Calculated properties

Q: What does PET-OMAD-S (machine-learned potential) give for Ge1 Na4 Si3 (No. 25) (-1% biaxial strain in the (010) plane)?
A: The energy relative to the unstrained structure is 1.292 meV atom⁻¹ and the half-trace of the in-plane stress tensor (compression negative) is -0.909 GPa.

Task: estimate the DFT-r2SCAN result for Co4 Fe1 (No. 166).
Answer: DOS near EF (about ±0.2 eV) 0.643 states/eV per atom, spin polarisation of the electronic states near the Fermi level -60.09 % and largest single-site spin moment (m_max) 2.840 μB

Q: What does DFT-r2SCAN give for Al4 Co2 Ni1 Pt1 (No. 25)?
A: The calculated energy gap is 0.00 eV.

Task: estimate the MACE-MPA-0 (machine-learned potential) result for Al4 As3 Ga1 P2 (No. 119).
Answer: volume 22.3 A^3/atom

Q: What does HSE06+D3(BJ) give for C6H5FN2 (No. 2)?
A: The calculated energy gap is 4.57 eV.

Task: estimate the DFT-r2SCAN result for C1 Mo1 N1 Ta1 (No. 156) (-0.5% biaxial strain in the (0001) plane).
Answer: length of lattice vector a 2.921 angstrom, c lattice constant 23.04 angstrom, calculated density 11.82 g cm⁻³, avg. NN distance rNN 2.195 angstrom, smallest first-neighbour distance of nitrogen 2.167 angstrom and maximum first-shell N–neighbour separation r_max 2.253 angstrom

Q: What does r2SCAN+D3(BJ) give for selenium dioxide (SeO2) (No. 15)?
A: The directional harmonic mean hole mass ⟨1/mh*⟩⁻¹ is 1.565 m0.

Q: What does TM give for Ag1 Ni1 (No. 51) (no spin)?
A: The DOS near EF (about ±0.4 eV) is 1.626 states/eV per atom.

Task: estimate the WC result for Cd3 Se5 Te1 Zn3 (No. 156).
Answer: effective mass of electrons 0.07 m0

Task: estimate the DFT-r2SCAN result for RuNi5 (Amm2) (+1.2% biaxial strain in the (010) plane).
Answer: net magnetic moment μ 0.79 μB per atom

Task: estimate the DFT (LDA) result for Ga2 O6 Sn1 Zn1 (No. 146) (+3% uniaxial strain along [11-20]).
Answer: effective mass of electrons 0.20 m0

Task: estimate the PET-MAD-S 1.6 (machine-learned potential) result for SrCaSnPbTe4 (P2/m) (+3% uniaxial strain along [010]).
Answer: volume 34.9 A^3/atom

Task: estimate the DFT-PBEsol result for Fe1 Ir2 (No. 12) (spins up-up-down).
Answer: avg. NN distance rNN 2.581 angstrom

Task: estimate the DFT-r2SCAN result for Ag2 Cu2 Pt3 (No. 107).
Answer: calculated density 14.93 g cm⁻³, avg. NN distance rNN 2.661 angstrom, length of lattice vector a 2.789 angstrom, c lattice constant 26.53 angstrom and average distance from the Pt site to its 12 nearest neighbors 2.770 angstrom

Task: estimate the DFT-HSE06 result for arsenopyrite-type iridium pernitride (-1.5% biaxial strain in the (100) plane) (remark: doubtful: two programs disagree under PBEsol).
Answer: energy relative to the unstrained structure 13.67 meV atom⁻¹

Task: estimate the DFT-r2SCAN result for Ge1 La3 S2 (No. 12) (C2/m order).
Answer: volume 27.5 A^3/atom

Q: What does PET-OMat-S (machine-learned potential) give for CuAgSn (R-3m)?
A: The C44 is 11.44 GPa, the Poisson's ratio (Voigt–Reuss–Hill average) is 0.375, the longitudinal wave velocity of the polycrystalline aggregate is 3.553 km s⁻¹, the isotropic aggregate VS is 1.591 km s⁻¹ and the ΘD (elastic) is 197.4 K.

Q: What does rMGGAC give for Cr1 Ga1 Ir1 (No. 156)?
A: The DOS near EF (about ±0.2 eV) is 0.540 states/eV per atom, the spin polarisation of the electronic states near the Fermi level is 66.23 % and the largest single-site spin moment (m_max) is 3.411 μB.

Task: estimate the LAK result for Ni1 Pt2 Zn1 (No. 47) (spins ferromagnetic) (remark: doubtful: it includes the strain energy of another functional's geometry).
Answer: formation enthalpy -0.39 eV/atom

Q: What does rVV10 give for Al1 C2 Ge1 Ti4 (No. 187)?
A: The formation enthalpy is -0.74 eV/atom.

Q: What does DFT-r2SCAN give for Pt3Si (C2/m) (-0.75% biaxial strain in the (001) plane)?
A: The volume is 14.8 A^3/atom.

Q: What does TASK give for C4H5IN2O (No. 2) (at 4 GPa)?
A: The calculated Eg (direct) is 4.125 eV.

Q: What does DFT-PBEsol give for Ag2 Al8 Ni3 Rh3 (No. 123) (on the lattice of Rh3Ni3Cu2Al8)?
A: The DOS near EF (about ±0.4 eV) is 0.391 states/eV per atom.

Q: What does DFT-PBEsol give for triclinic copper tungstate (No. 2) (+2% uniaxial strain along [001])?
A: The DOS near EF (about ±0.4 eV) is 0.360 states/eV per atom, the energy relative to the unstrained structure is 0.770 meV atom⁻¹ and the uniaxial stress (+ tensile, − compressive) is 1.426 GPa.

Q: What does PET-OMat-S (machine-learned potential) give for Cu1 Ni3 S4 (No. 215)?
A: The shear modulus (VRH average) is 19.48 GPa, the E_VRH is 50.39 GPa, the C11 is 76.99 GPa, the C12 is 22.51 GPa, the C44 is 15.52 GPa and the Poisson's ratio (Voigt–Reuss–Hill average) is 0.293.

Task: estimate the DFT-HSE06 result for Ag1 Fe2 Mg3 (No. 123) (remark: doubtful).
Answer: formation enthalpy 0.13 eV/atom

Task: estimate the DFT-r2SCAN result for orthorhombic LiVPO5.
Answer: net magnetic moment μ 0.12 μB per atom

Task: estimate the DFT-HSE06 result for Ca1 O10 Pb4 Sr1 (No. 1).
Answer: volume 15.0 A^3/atom

Task: estimate the BLYP result for LiTiPb2O6 (R3).
Answer: calculated energy gap 0.00 eV

Task: estimate the rVV10 result for Hf2 S5 Se1 V1 (No. 8) (at 3 GPa).
Answer: calculated energy gap 0.00 eV

Task: estimate the BLYP result for Au3 Sb1 Sr4 (No. 139) (+2% biaxial strain in the (001) plane).
Answer: calculated energy gap 0.00 eV

Q: What does GLLB-SC give for Be1 Ge2 Mg1 P4 (No. 82)?
A: The directional harmonic mean hole mass ⟨1/mh*⟩⁻¹ is 0.321 m0.